Simulation summary

GeVO5P (P-1, no. 2) by r2SCAN+U -> mean Bader charge (Ge) 1.38 e, mean Bader charge (V) 2.03 e, mean Bader charge (P) 3.89 e, mean Bader charge (O) -1.46 e
ScPt2In (Fm-3m) by DFT (r2SCAN) -> calculated band gap 0.00 eV
Zn2MgLaSi2 (P-3m1, no. 164) by DFT (r2SCAN) -> nearest neighbours (Zn–Si) 2.50 Å, nearest neighbours (Mg–Zn) 2.81 Å, nearest neighbours (La–Si) 3.18 Å
Ga3Pt4PdY2 (P-4m2, no. 115) by DFT (r2SCAN) -> nearest neighbours (Pt–Ga) 2.43 Å, nearest neighbours (Pd–Pt) 2.68 Å, nearest neighbours (Y–Pt) 3.01 Å
HgGeS (P3m1, no. 156) by r2SCAN+rVV10 -> energy above hull 83 meV/atom, cohesive energy 2.74 eV/atom, density 6.76 g/cm³, formation energy with spin-orbit coupling -0.095 eV/atom
VCrLi4Te2O12 (P1, no. 1) by DFT (r2SCAN) -> electron density of states mass 2.8 m_e, effective density of conduction states at 300 K 1.2e+20 per cm³, distance to the next conduction band of its spin 0.33 eV, distance to the conduction bottom of the other spin 0.00 eV, hole mass 4.6 m_e, hole density of states mass 2.9 m_e
Tl2RbCs3Br6 (C2/m, no. 12) by r2SCAN+rVV10 shifted to the HSE06 gap -> refractive index at long wavelengths 1.78, electronic permittivity 3.18, refractive index at 589 nm 1.83, birefringence at long wavelengths 0.010, birefringence at 589 nm 0.012, Abbe number 24
C20H22N4O6 (P-1, no. 2) by r2SCAN+rVV10 shifted to the HSE06 gap -> onset of direct absorption at 1 per μm 3.36 eV, calculated onset above band gap 0.07 eV, onset of direct absorption at 10 per μm 3.38 eV, direct absorption at 589 nm 0.00 per μm, efficiency of an ideal solar cell 0.5 μm thick by direct absorption 1.9 %
CuSnAsSe3 (P21/m) by hybrid DFT (HSE06) -> calculated band gap 0.77 eV
SnGeS2 (Pmm2, no. 25) by DFT (r2SCAN) -> plasma frequency 0.75 eV, rms Fermi velocity 4.91 ×10⁵ m/s, resistivity times mean free path 435 ×10⁻¹⁶ Ω m², lowest plasma frequency 0.65 eV, highest plasma frequency 0.89 eV, resistivity times mean free path along best axis 336 ×10⁻¹⁶ Ω m²
Mn2Co2NiIrAl2 (P-4m2) by r2SCAN + SOC -> magnetic anisotropy constant -2.93 MJ/m³, magnetic anisotropy energy -0.36 meV per magnetic atom, spin magnetisation 1.08 T
AlGa2CuY (I-4m2, no. 119) by DFT (r2SCAN) -> field gradient Vzz (Ga) -0.82 ×10²¹ V/m², field gradient's asymmetry (Ga) 0.39, quadrupole coupling size (Ga) 3.38 MHz, highest NQR line (Ga) 1.73 MHz, field gradient Vzz (Al) -1.08 ×10²¹ V/m², field gradient's asymmetry (Al) 0.00
Pt4IrRh4 (I4/mmm, no. 139) by DFT (r2SCAN) -> absorption of a small sphere in water (400 to 700 nm) 7.6 μm²/μm³, absorption of a small sphere in water (700 to 1350 nm) 1.6 μm²/μm³
SnSr4Te5 (I4, no. 79) by r2SCAN+rVV10 -> mean Bader basin volume (Sr) 20.6 Å³, mean Bader basin volume (Sn) 27.5 Å³, mean Bader basin volume (Te) 50.7 Å³
Ag2SrSiSe3S (P1, no. 1) by r2SCAN+rVV10 -> gap slope with pressure -29.8 meV/GPa, calculated gap slope with log volume 1.33 eV, calculated least direct gap slope with log volume 1.96 eV, hydrostatic bulk modulus 44.7 GPa
Sm2CuS2O14Te2 (P-1, no. 2) by r2SCAN+U -> formation energy -2.08 eV per atom
SbHCl6 (P-1, no. 2) by r2SCAN+rVV10 shifted to the HSE06 gap -> refractive index at 589 nm (at 34° from c) 1.86, refractive index at 589 nm (at 48° from b) 1.90, refractive index at 589 nm (at 54° from a) 2.02
CrMgSr2N4 (Pmmn, no. 59) by DFT (r2SCAN) -> formation energy -0.97 eV per atom
GaCoFeTi (F-43m, no. 216) by DFT (r2SCAN) -> mean Bader basin volume (Ti) 8.9 Å³, mean Bader basin volume (Fe) 13.0 Å³, mean Bader basin volume (Co) 13.4 Å³, mean Bader basin volume (Ga) 12.4 Å³
YSbF8 (P21/m, no. 11) by r2SCAN shifted to the HSE06 gap -> refractive index at 589 nm (nearly perpendicular to the ab plane) 1.48, refractive index at 589 nm (at 3° from a) 1.50, refractive index at 589 nm (along b) 1.51
VNbO5 (Pnma, no. 62) by DFT (r2SCAN) -> distance to the next valence band 0.00 eV
Bi2SnPd8 (C2/m, no. 12) by DFT (r2SCAN) -> shear modulus 27.1 GPa, Young's modulus 76.1 GPa, Poisson ratio 0.40, density 12 g/cm³, hydrostatic bulk modulus 127 GPa, universal anisotropy index 1.2
Zr2Ti2N3 (C2/m) by DFT (r2SCAN) -> reflectance (450 nm) 54 %, reflectance (550 nm) 54 %, reflectance (633 nm) 51 %, reflectance (650 nm) 51 %
LaZrCo10 (Pmmm) by DFT (r2SCAN) -> mean Bader basin volume (La) 19.7 Å³, mean Bader basin volume (Zr) 13.9 Å³, mean Bader basin volume (Co) 13.2 Å³
In4MnLiSe8 (R3m, no. 160) by r2SCAN+rVV10 -> magnetisation 0.13 T, spin polarisation at Fermi level 100 %
La2ZnSi3 (Fmmm) by DFT (r2SCAN) -> states at the Fermi level 0.22 per eV per atom
MnSrF5 (C2/c, no. 15) by r2SCAN+U -> electrons per atom (filled shells, Mn 3d) 4.7, band centre from the valence band top (filled shells, Mn 3d) -3.46 eV, electrons per atom (filled shells, F 2p) 5.7, band centre from the valence band top (filled shells, F 2p) -3.46 eV
CuPt8Ni2 (C2/m, no. 12) by DFT (r2SCAN) -> magnetisation 0.28 T, spin polarisation at Fermi level -22 %
InMg2Y (F-43m, no. 216) by DFT (r2SCAN) -> permittivity at 633 nm (ε1) 7.1, permittivity at 633 nm (ε2) 31
Sc3Cu6Ga5 (Immm) by DFT (r2SCAN) -> unscreened plasma energy of free electrons 4.26 eV, least unscreened plasma energy over polarisations 3.25 eV, lowest plasmon 14.36 eV, plasmonic quality −ε1/ε2 at 633 nm 0.47, sunlight absorbed by an opaque piece 38 %, daylight through a 10 nm film 33 %
Fe2Ba3O5Br2 (I213, no. 199) by r2SCAN+U -> bulk over shear modulus 2.89, longitudinal sound speed 4.48 km/s, transverse sound speed 2.18 km/s, mean sound speed 2.45 km/s, Debye temperature 262 K, minimum lattice thermal conductivity 0.64 W/(m K)
Fe2NiAuN (P4/mmm) by DFT (r2SCAN) -> field gradient Vzz (Fe) -4.48 ×10²¹ V/m², field gradient's asymmetry (Fe) 0.77, field gradient Vzz (Ni) 2.94 ×10²¹ V/m², field gradient's asymmetry (Ni) 0.03, quadrupole coupling size (Ni) 11.5 MHz, highest NQR line (Ni) 5.76 MHz